Calculated properties

FeC6O2N6H8 [C2/m] by r2SCAN+rVV10 → magnetization M 0.00 μB per atom
Ba2ZnNpS5 [Cmc2_1] by r2SCAN+rVV10 → magnetization M 0.00 μB per atom
Sc2TiS4 [C2/m] by r2SCAN → magnetization M 0.00 μB per atom
Y6CoS4 [Cmcm] by r2SCAN → magnetization M 0.10 μB per atom
Ti3Pd2Al3 [Immm] by r2SCAN → magnetization M 0.25 μB per atom
Sc4TiAl5 [P4/mmm] by r2SCAN → magnetization M 0.00 μB per atom
CoNiRh2 [P4/mmm] by r2SCAN → magnetization M 1.22 μB per atom
Cr2Mn3Ga [P4/mmm] by r2SCAN → magnetization M 0.82 μB per atom
Mn3Pd12Cu [P4/mmm] by r2SCAN → magnetization M 0.00 μB per atom
YFeB4 [Pbam] by r2SCAN → magnetization M 0.00 μB per atom
Na2Sr3NpS6 [C2/m] by r2SCAN+rVV10 → magnetization M 0.00 μB per atom
C10H6CuN4O4 [P21/c] by r2SCAN+rVV10 → magnetization M 0.04 μB per atom